Q: What does r²SCAN+rVV10 give for PaTm3Tl3S8 [R-3m, no. 166]?
A: The total magnetization excluding 4f moments is 0.00 μB per formula unit.

Task: estimate the r²SCAN+rVV10 result for C6H4CrErNO6 [P212121, no. 19].
Answer: total magnetization excluding 4f moments 0.00 μB per formula unit